MgZnSe$_{2}$ (P$\bar{4}$m2, #115), Nb incorporated on the Zn sublattice, ordered alloy
functional: HSE06
remark: less sure for a partly filled d or f shell; a charge may not be stable; the host's gap may be too narrow
trap level E$_{t}$ − E$_{v}$ (+3/+2): 0.12 eV
trap depth E$_{c}$ − E$_{t}$ (+3/+2): 2.82 eV

HfSiO$_{4}$ (hafnium silicate) (I4$_{1}$/amd, #141), Be incorporated on the Si sublattice
functional: r2SCAN with HSE06 band edges + a polaron self-interaction correction
remark: the host's gap may be too narrow; the carriers probably lie mostly on the host's atoms
trap level E$_{t}$ − E$_{v}$ (-1/-2): 2.02 eV
trap depth E$_{c}$ − E$_{t}$ (-1/-2): 5.23 eV

an adatom of N on free-standing monolayer WSi2N4
functional: r2SCAN+rVV10 + spin-orbit coupling
remark: an unsure charge correction; such values missed their lab check
trap level E$_{t}$ − E$_{v}$ (-1/-2): 2.46 eV
trap depth E$_{c}$ − E$_{t}$ (-1/-2): -0.23 eV
(-1/-2) charge transition level relative to the vacuum level: -2.76 eV

alpha-Al2O3 (R-3c), Hf on Al's site next to N on O's site, in its lowest form at each charge
functional: r²SCAN
remark: not checked against measurements
trap level E$_{t}$ − E$_{v}$ (0/-1): 6.69 eV
dε(0/-1)/dP, referenced to the VBM: 13 meV/GPa
linear pressure coefficient of E$_{CBM}$ − ε(0/-1): 37 meV/GPa

ferroelectric orthorhombic hafnium oxide, N incorporated on the O sublattice, 3-fold Hf-coordinated O site, mean distance 2.10 Å, total magnetic moment 1 μB for q = +2 and 0 μB for q = +1, metastable configuration for q = +1
functional: DD-r2SCAN
trap level E$_{t}$ − E$_{v}$ (+2/+1): 2.54 eV
trap depth E$_{c}$ − E$_{t}$ (+2/+1): 4.33 eV

diamond cubic Si (Fd-3m), interstitial N next to interstitial O, net spin 0 μB at charge +1 and 1 μB at charge 0
functional: HISS
remark: one charge is never the lowest (negative U); this method missed its lab check
trap level E$_{t}$ − E$_{v}$ (+1/0): 1.32 eV
trap depth E$_{c}$ − E$_{t}$ (+1/0): 0.10 eV

GaAl$_{3}$P$_{4}$ (P$\bar{4}$3m, #215), Li incorporated on the Al sublattice, ordered alloy
functional: DD-RSH-CAM
trap level E$_{t}$ − E$_{v}$ (-1/-2): 0.89 eV
trap depth E$_{c}$ − E$_{t}$ (-1/-2): 1.57 eV

β-silicon nitride, Mg incorporated on the Si sublattice paired with Ti incorporated on the Si sublattice, μ$_{tot}$(q = +1) = 1 μB, μ$_{tot}$(q = 0) = 0 μB
functional: HISS
remark: this method missed its lab check
trap level E$_{t}$ − E$_{v}$ (+1/0): 0.61 eV
trap depth E$_{c}$ − E$_{t}$ (+1/0): 6.01 eV

bixbyite indium oxide (Ia$\bar{3}$, #206), Y incorporated on the In sublattice, 6-fold O-coordinated In site, mean distance 2.19 Å, total magnetic moment 1 μB for q = +1 and 0 μB for q = 0
functional: HISS
remark: the host itself traps this carrier about as well; this method missed its lab check
trap level E$_{t}$ − E$_{v}$ (+1/0): 0.56 eV
trap depth E$_{c}$ − E$_{t}$ (+1/0): 2.98 eV

a-SiO$_{2}$ of ordinary density, built by bond switching, containing one interstitial Co atom, energetically preferred site of each cell, arithmetic mean over cells
functional: PBEsol on r2SCAN geometries
remark: not checked against measurements; the glass is a bond-switching model
trap level E$_{t}$ − E$_{v}$ (+2/+1): 1.38 eV
trap level E$_{t}$ − E$_{v}$ (+1/0): 3.13 eV
trap level E$_{t}$ − E$_{v}$ (0/-1): 4.76 eV

ZrSiO4 (I41/amd), P on Si's site next to a vacancy of O, in its lowest form at each charge
functional: HSE06
remark: not checked against measurements
trap level E$_{t}$ − E$_{v}$ (+1/0): 5.45 eV
dε(+1/0)/dP, referenced to the VBM: 20 meV/GPa
linear pressure coefficient of E$_{CBM}$ − ε(+1/0): 8 meV/GPa

Al$_{7}$BN$_{8}$ (Cm, #8), Ir incorporated on the Al sublattice, atomically ordered alloy, substitution at the 4b Wyckoff site, 4 neighbouring N atoms, average site–N distance 1.90 Å
functional: HSE06
remark: spin-orbit coupling matters here, and is left out; less sure for a partly filled d or f shell; the host's gap may be too narrow
trap level E$_{t}$ − E$_{v}$ (+2/+1): 1.62 eV
trap depth E$_{c}$ − E$_{t}$ (+2/+1): 3.42 eV
trap level E$_{t}$ − E$_{v}$ (+1/0): 2.12 eV
trap depth E$_{c}$ − E$_{t}$ (+1/0): 2.93 eV
trap level E$_{t}$ − E$_{v}$ (0/-1): 2.75 eV
trap depth E$_{c}$ − E$_{t}$ (0/-1): 2.30 eV